First-principles data

formula & symmetry & case & observed & theory & remark & result \\
\hline
PdTaNbS$_6$ & - & isolated sheet & - & optB86b-vdW & - & density of states within about 0.2 eV of the Fermi energy 0.161 states/eV per atom \\
SnSi$_7$C$_8$ & P3m1, No. 156 & uniaxially strained by -1% along [0001] & - & GGA-PBEsol & - & average lateral strain 0.114 % \\
CuInAsCl & R3m, No. 160 & in the CuGaAsCl lattice & - & PBE+D3(BJ) & - & calculated electronic band gap 0.0 eV \\
SiGe$_7$ & Cm, No. 8 & under 1 GPa pressure & - & r²SCAN & - & cell length a 14.76 Å; lattice parameter b 3.954 Å; unit-cell edge length c 6.848 Å; crystallographic density D$_x$ 5.034 g/cm3; ⟨d$_{NN}$⟩ 2.417 Å; smallest first-neighbour distance of germanium 2.397 Å \\
VAu$_4$ & I4/m, No. 87 & +2.4% isotropic strain within the (110) plane & unstrained VAu4 (Ni4Mo type, I4/m): c = 3.98 Å (ordered, body-centred tetragonal cell) & GGA-PBE & - & unit-cell edge length c 4.141 Å; crystallographic density D$_x$ 15.91 g/cm3; ⟨d$_{NN}$⟩ 2.848 Å; smallest first-neighbour distance of vanadium 2.849 Å; first-shell V bond distance (max.) 2.948 Å; out-of-plane strain ε$_⊥$ for the (110) orientation -2.765 % \\
HfWTa$_2$Si$_4$ & Pm, No. 6 & - & - & WC & doubtful: it includes the strain energy of another functional's geometry & formation energy per atom -0.4 eV/atom \\
ScInAl$_2$N$_4$ & Pm, No. 6 & (100)-plane biaxial strain: +1.5%, cell clamped out of plane & - & GGA-PBEsol & - & strain-induced change in total energy 6.899 meV atom⁻¹; average in-plane stress (tensile positive) 5.944 GPa \\
hafnium carbide (HfC) & P6$_3$mc, No. 186 & - & - & r²SCAN & without LO-TO splitting & highest phonon wavenumber at q = 0 (without LO–TO splitting) 679 cm-1 \\
HfTiS$_4$ & I$\bar{4}$m2, No. 119 & under 5 GPa pressure & - & GGA-PBEsol & - & mean atomic volume 19 Å^3/atom \\
CoCl2 & - & sheet, +1% uniaxial strain in its plane, at right angles to a shortest lattice vector & - & MACE-MPA-0 (machine-learned potential) & - & softest optical mode frequency at q = 0 (negative if unstable) 143.3 cm-1 \\
TiVCo2Si2 & P21/m & +1% biaxial strain in the (001) plane & - & MACE-MPA-0 (machine-learned potential) & - & strain-induced change in total energy 2.135 meV atom⁻¹; average in-plane stress (tensile positive) 2.686 GPa \\
Cd$_2$HgZn$_3$S$_6$ & P3m1, No. 156 & - & - & GGA-PBEsol & - & conduction-band effective mass 0.12 m0 \\
W$_2$AlC & P6$_3$/mmc, No. 194 & - & - & r²SCAN & - & density of states within about 0.2 eV of the Fermi energy 0.614 states/eV per atom \\
KAgI2 & P-3m1 & - & - & PET-MAD-S 1.6 (machine-learned potential) & - & softest optical mode frequency at q = 0 (negative if unstable) 50.38 cm-1 \\
B$_2$NP & P3m1, No. 156 & - & - & r²SCAN & - & conduction-band effective mass 0.41 m0 \\
SrPbZr2O6 & Pmm2 & -1.2% uniaxial strain along [010] & - & MACE-MPA-0+D3(BJ) (machine-learned potential) & - & mean atomic volume 15 Å^3/atom \\